First-principles data

1. C4 Si1 Ti3 (P$\bar{6}$m2, No. 187): r²SCAN+rVV10 volume 11 Å³/atom
2. Sc6Ru4FeCo (P4/mmm), +1% uniaxial strain along [100]: CHGNet 0.3.0 (machine-learned potential) volume 16 Å³/atom
3. Rb2 Sb1 Sc1 Te4 (P2/m, No. 10): SevenNet-0 (machine-learned potential) volume 37 Å³/atom
4. ZrTaSn2S8 (P2/m): rev-vdW-DF2 volume 22 Å³/atom
5. Ag1 Co2 Ga1 Te4 (I$\bar{4}$2m, No. 121): SevenNet-0 (machine-learned potential) (remark: not the ground state) volume 27 Å³/atom
6. Cd8SeTe7 (Pmm2): MACE-MPA-0 (machine-learned potential) volume 36 Å³/atom
7. Ba1 Br1 Ca1 Sb1 (R$\bar{3}$m, No. 166): DFT-PBEsol volume 37 Å³/atom
8. Pb3 Se3 Sn2 Te2 (R$\bar{3}$m, No. 166): DFT-r2SCAN volume 31 Å³/atom